MN12-L predicts that TlIF6 in #166 has a CBM effective mass of 1.09 m_e.
r2SCAN+D3(BJ) gives CdLiI3 in #12 a CBM effective mass of 0.37 m_e.